Calculations on ordered In0.5GaAl0.5O3 (space group R3) ((0001) in-plane biaxial strain of +1%) with PBE (remark: doubtful) yield a hole effective mass (harmonic mean over directions) of 1.566 m0.
Calculations on ordered Sn0.75Si0.25O2 (space group R-3) (uniaxially strained by +3% along [11-20]) with vdW-DF-cx (remark: doubtful) yield a hole effective mass (harmonic mean over directions) of 2.162 m0.
Calculations on ScPb2SbO6 (space group P4/mmm) (+3.6% biaxial strain in the (100) plane, other dimensions held) with PBE (remark: doubtful) yield a hole effective mass (harmonic mean over directions) of 0.695 m0.
Calculations on the lead tin sulfide PbSnS2 (space group R3m) with AM05 yield a hole effective mass (harmonic mean over directions) of 0.371 m0.
Calculations on cadmium pyrotantalate (space group Fd-3m) ((110) in-plane biaxial strain of +3%) with PBEsol (remark: doubtful) yield a hole effective mass (harmonic mean over directions) of 1.070 m0.
With r²SCAN, we obtain for STO (space group I4/mcm) (at the lattice parameters of SrZrO3) (remark: doubtful) a hole effective mass (harmonic mean over directions) of 1.348 m0.
Calculations on double perovskite BYNO ((111) in-plane biaxial strain of -2%) with PBEsol (remark: doubtful) yield a hole effective mass (harmonic mean over directions) of 1.427 m0.
Calculations on ordered YSc0.5Ga0.5N2 (space group R3m) with PBEsol yield a hole effective mass (harmonic mean over directions) of 0.580 m0.
With revTPSS, we obtain for BaSrHf2O6 (space group P4/mmm) (+2% biaxial strain in the (001) plane) (remark: doubtful) a hole effective mass (harmonic mean over directions) of 1.253 m0.
Calculations on the sodium palladium carbide Na2PdC2 (space group P-3m1) ((0001) in-plane biaxial strain of +1.2%) with PBEsol (remark: doubtful) yield a hole effective mass (harmonic mean over directions) of 0.731 m0.
Calculations on ScInN2 (space group R-3m) with PBE yield a hole effective mass (harmonic mean over directions) of 0.422 m0, a G_Hill of 100.3 GPa, a polycrystalline Young's modulus (Hill) of 253.5 GPa, a single-crystal elastic constant C11 of 357.0 GPa and a single-crystal elastic constant C12 of 103.6 GPa.
Calculations on ordered CrCl1.5I1.5 (space group Amm2) with PBE yield a hole effective mass (harmonic mean over directions) of 1.668 m0 and a maximum spin magnetic moment on a single atom of 3.282 μB.
Calculations on Br4 Cl2 La1 Sc1 (space group Pm) (uniaxially strained by -0.75% along [001]) with PW91 (remark: doubtful: the cell may not be fully relaxed) yield a hole effective mass (harmonic mean over directions) of 2.212 m0.
With RPBE, we obtain for a two-dimensional crystal of molybdenum disulphide (uniaxially strained by +1% along a shortest lattice vector) a hole effective mass (harmonic mean over directions) of 2.504 m0, an E(ε) − E(0) of 0.951 meV/atom and a uniaxial membrane stress (negative in compression) of 1.132 N/m.
With r²SCAN, we obtain for the strontium calcium molybdenum oxide Sr2CaMoO6 (space group Fm-3m) (under 4.5 GPa) (remark: doubtful) a hole effective mass (harmonic mean over directions) of 1.542 m0.
Calculations on LiInTe2 (space group R3m) with r²SCAN yield a hole effective mass (harmonic mean over directions) of 0.416 m0.